DFT results

Within r²SCAN, Bi₂Si₃O₉ (P6₃/m) (at a pressure of 2 GPa) is found to have a mean electron mass of 0.90 electron masses.
Within LDA, Ag₃SO₄F (P-43m) ((001) in-plane biaxial strain of -1.2%) is found to have a mean electron mass of 0.40 electron masses.
Within PBEsol, Li₄In₂Al₂Se₃S₅ (P1) is found to have a mean electron mass of 0.31 electron masses.
GeSSe (I2₁2₁2₁) was studied in LDA, where its mean electron mass equals 0.66 electron masses.
PbAs2O6 (P-31m) (on the lattice of PbV2O6) was studied in rMS-RPBEl, where its mean electron mass equals 0.36 electron masses.
Within LDA+U, CrAlF₆ (R-3) is found to have a mean electron mass of 3.40 electron masses.
Within GLLB-SC, GeH₃Cl (Cmc2₁) (at a pressure of 1 GPa) is found to have a mean electron mass of 0.60 electron masses.
Bi₂Sb₂STe₅ (R3m) (under uniaxial strain of -1% in the [11-20] direction) was studied in r2SCAN+D3(BJ), where its mean electron mass equals 0.25 electron masses.
Within PBEsol, MgGaSiN₃ (Cc) is found to have a mean electron mass of 0.30 electron masses.
Within vdW-DF-C09, MgZn7O8 (Cm) (+1.6% biaxial strain in the (100) plane, other dimensions held) is found to have a mean electron mass of 0.17 electron masses.
ordered MgS₀.₁₂₅Se₀.₈₇₅ (P3m1) ((0001) in-plane biaxial strain of -3%) was studied in vdW-DF-C09, where its mean electron mass equals 0.20 electron masses.
Within r²SCAN, ordered Sc₀.₂Al₀.₈N (Immm) ((001) in-plane biaxial strain of -3.6%) is found to have a mean electron mass of 0.49 electron masses.